Simulation summary

## loss of one H atom from adsorbed CCHCHCHC to the Cu(111) surface, leaving CCHCHCC* and H*
r2SCAN+rVV10//rev-vdW-DF2 results
remark: not checked against measurements
reaction energy for separately adsorbed reactants and products: 0.50 eV

## the gas-phase ligand exchange AlH(CH3)2 + SiH3N(CH3)2 → AlH(N(CH3)2)(CH3) + SiH3CH3
PW6B95-D3(BJ)//ωB97X-D3(BJ) results
remark: not checked against measurements
ΔHr(T = 298 K): -51.1 kJ/mol

## (2×1)-reconstructed Si0.5Ge0.5(100) surface with each dimer atom terminated by one hydrogen atom, etch step (*Si)Ge(OH)3 + H2O(g) → *SiH + Ge(OH)4(g) (H2O breaking the last Ge-Si back bond; once the site has reacted with 2 H2O), at the germanium atom originally bound to oxygen at 1.78, 1.79 and 1.80 Å and to silicon at 2.39 Å, with the 2.39 Å bond being cleaved, 1.22 nm² slab model
rev-vdW-DF2//r2SCAN+rVV10 results
remark: r2SCAN+rVV10 missed its lab check on barriers; a higher saddle may lie on the way; one random arrangement of the alloy; the saddle covers only part of the step
activation barrier relative to the adsorbed reactants: 1.94 eV
ETS (relative to separated reactants): 1.49 eV

## ferroelectric orthorhombic zirconium dioxide, Ti in an interstitial position (Ti_i), atoms exchanged with reservoirs of the pure elements
r2SCAN with HSE06 band edges results
remark: a lower state may be missing; not checked against measurements
formation energy (EF = Eg/2): 0.05 eV
preferred defect charge q with the electron chemical potential at mid-gap: 4 e

## Si2N2O/Si(001) interface, mean line of the regular Si atoms inside the amorphous Si2N2O in a stack
PBEsol ΔSCF on HSE06 geometries results
remark: one small model of the interface; includes this model's interface dipole
Si 2p core-level binding energy referenced to the VBM of silicon and calibrated against one experimental peak: 102.23 eV

## ligand exchange between [SbF5(OH)]⁻ and HF yielding [SbF6]⁻ and H2O in aqueous solution
r2SCAN-D4/SMD//B3LYP-D4 with 12 explicit outer waters results
remark: not checked against measurements, and ωB97M-V/SMD's mean absolute error on binding constants is 1.8 log units
log K value for the reaction at 25 °C: -3.5

## gaseous GaCpCl2, name: dichloro(cyclopentadienyl)gallium
B2GP-PLYP-D3(BJ)//ωB97X-D3(BJ) results
remark: not checked against measurements
vertical ionisation energy (VIE): 9.29 eV
adiabatic ionisation potential (AIP) for forming the rearranged cation: 8.54 eV
adiabatic EA with rearrangement of the anion: 1.44 eV
E(neutral) − E(anion) at the rearranged anion geometry: 2.93 eV

## zb-AlN:Ca,Hf with Ca on 8.33% and Hf on 8.33% of cation sites, zero stress, one Al40Ca4Hf4N48 special quasirandom structure (SQS)
r2SCAN+rVV10 results
Bader charge of Al (average): 2.48 e
Bader charge of Hf (average): 2.29 e
Bader charge of Ca (average): 1.43 e
Bader charge of N (average): -2.38 e

## baddeleyite-type hafnia, Ru in an interstitial position (Ru_i), spin-polarized, total moment 2 μB at charge state +2 and 1 μB at charge state +1
HISS results
remark: the spin is unsure; the host also self-traps holes; such values missed their lab check
vertical transition energy for radiative hole capture, initial charge state +1: 2.39 eV
vertical optical transition energy for hole ionization at q = +2: 4.26 eV

## diamond cubic Si (Fd-3m), Al on Si's site next to interstitial Ni, charge 0, spin 1/2, about Cs symmetry, nucleus: Si with 4 Si at 2.34 to 2.45 Å and 1 Ni at 2.38 Å, 2.38 Å from the atom with the most spin, mean of 2 alike
r2SCAN on HSE06 geometries results
remark: the isotropic part lacks core polarization
isotropic hyperfine constant a(²⁹Si): 11.8 MHz
A_dip(²⁹Si) (A∥ = A_iso + 2A_dip): 1.29 MHz

## gas-phase reaction Si(nPr)Cl3 + H2O → Si(nPr)Cl2(OH) + HCl
CCSD(T)//PBE0-D3(BJ) results
remark: not checked against measurements; the barrier from the reactants' complex may be much higher
apparent enthalpy barrier of the single step at 298 K, relative to infinitely separated reactants: 82.2 kJ/mol

## a-InGaZnO4 (low density, 5.53 g/cc), O atom (bonded to 1 In, 1 Ga and 1 Zn; 3.74 Å from the defect) at an O vacancy (charge +2; the missing O was bonded to 2 In, 1 Ga and 1 Zn; nearest metals Zn at 2.2 Å, In at 2.5 Å, In at 2.6 Å, Ga at 3.0 Å and Ga at 3.3 Å)
r2SCAN results
remark: not checked against measurements; a learned potential made the glass; includes a lasting rearrangement of the glass; without the cell's charged background, about 0.2 eV higher per unit of positive charge; with the core hole its sign may differ
initial-state ΔBE(O 1s) vs. the O mean in the defect-free film: -0.18 eV
initial-state O 1s core-level binding energy shift relative to the same atom in the defect-free structure: 0.00 eV

## amorphous In-Ga oxide (In:Ga = 2:1), In atom (bonded to 6 O; 3.08 Å from the defect) at interstitial H (charge -1; as a hydroxyl; nearest metals In at 2.4 Å, In at 2.5 Å, In at 2.6 Å, Ga at 2.8 Å and In at 3.1 Å)
r2SCAN results
remark: such values missed their lab check, which had only other elements; a learned potential made the glass; the structure isn't a minimum in HSE06; it may ionize in a larger cell; metals trap two of the electrons, and in HSE06 such forms are almost never as stable as charge +1
¹¹⁵In nuclear quadrupole coupling constant (C_Q): 235 MHz
electric field gradient asymmetry parameter: 0.26

## thermal ALD cycle Rh(CH2CHCH2)(CO)2 / purge / N2O / purge for Rh on Rh(111), doses: 10 Pa for 2 s then 100 Pa for 10 s, with 5 s purges
a mean-field microkinetic model on r2SCAN+rVV10//rev-vdW-DF2 (worse than guessing on published processes) results
remark: this model missed its lab check; the model has no sink for the precursor's carbon, so any that stays limits growth; the slab's lower magnetic state isn't used; unlimited, CVD-like growth from an endless supply of gas, with solid C favoured
net Rh loading per cycle at T = 300 °C: 9.7 atoms/nm²
net Rh loading per cycle at T = 400 °C: 220 atoms/nm²

## thermal ALD of Ru on Ru(10-15) using RuCp2/O2/H2 cycles, doses: 10 Pa for 2 s then 100 Pa for 10 s then 100 Pa for 10 s, with 5 s purges
a mean-field microkinetic model on rev-vdW-DF2 (worse than guessing on published processes) results
remark: this model missed its lab check; every site acts as a step edge in the model; the precursor already loosens a ligand as it lands; the model has no sink for the precursor's carbon, so any that stays limits growth; no growth of Ru; that may be false, as this functional puts deposition too far uphill
net Ru loading per cycle at T = 100 °C: 0.00 atoms/nm²

## cleavage of fluorine from surface-bound AlCl2F, with AlCl2 and F both staying adsorbed, on Al3Ti(110) terminated by aluminum
rev-vdW-DF2 results
breaking Al-F bond distance at the TS: 3.10 Å
modulus of the imaginary harmonic frequency of the transition structure on a rigid slab: 118 cm⁻¹
Bader charge on the adsorbate in the transition state (net): -1.61 e
ΔE_ZPE‡ for the forward reaction: -0.02 eV